DFT results

When an In atom (bonded to 5 O; 2.74 Å from the defect) at interstitial H (charge -1; as a hydroxyl; nearest metals Zn at 2.1 Å, Zn at 2.4 Å, In at 2.7 Å, In at 2.8 Å and In at 2.9 Å) in amorphous oxide of In and Zn in the atomic ratio 2:1 is calculated with r2SCAN (remark: such values missed their lab check, which had only other elements; a learned potential made the glass; it may ionize in a larger cell; metals trap two of the electrons, and in HSE06 such forms are almost never as stable as charge +1), the quadrupole coupling constant C_Q of ¹¹⁵In is -243 MHz and the EFG asymmetry parameter η is 0.41.
We ran HSE06 on r²SCAN geometries on an In atom (bonded to 5 O; to 6 O without the defect; 2.61 Å from the defect) at an O vacancy (charge 0; the missing O was bonded to 4 In; nearest metals In at 1.9 Å, In at 2.3 Å, In at 2.6 Å, In at 2.6 Å and In at 2.8 Å) in amorphous In-Ga-Zn oxide (In:Ga:Zn = 3:1:1) (remark: such values missed their lab check, which had only other elements; a learned potential made the glass; it may ionize in a larger cell) and found that its quadrupole coupling constant C_Q of ¹¹⁵In is 185 MHz.
We ran LAK on r²SCAN geometries on an In atom (bonded to 5 O; 1.90 Å from the defect) at an O vacancy (charge +2; the missing O was bonded to 3 In; nearest metals In at 1.9 Å, In at 2.0 Å, In at 2.2 Å, In at 3.7 Å and In at 3.9 Å) in amorphous In-Zn oxide (In:Zn = 5:1) (remark: such values missed their lab check, which had only other elements; a learned potential made the glass) and found that its quadrupole coupling constant C_Q of ¹¹⁵In is -191 MHz.